When an O vacancy near the Al2O3/cation-terminated In0.5Ga0.5As(001) interface (4.5 Å into the amorphous Al2O3 from interface 2, the lower cation-terminated (001) face of In0.5Ga0.5As against Al2O3, at a site bonded to 3 Al) is calculated with HSE06 hybrid DFT (remark: one site in one model; one charge is only metastable; a lower structure may be missing; this method missed its lab check; includes rebonding), the vertical charge transition level above the In0.5Ga0.5As VBM (charge +1 → +2) is 0.05 eV, the E_rel (q: +1 → +2, after the vertical transition) is 1.95 eV and the mass-weighted atomic displacement on charge capture or emission, ΔQ (+2/+1) is 5.6 amu^½ Å.